Simulation summary

SnGeSiN<sub>4</sub> (space group P2<sub>1</sub>/m), Ge-site B (B<sub>Ge</sub>), doped with 25% boron by PW91 → total magnetic moment per cell 1 μB, highest spin magnetic moment among all atomic sites 0.156 μB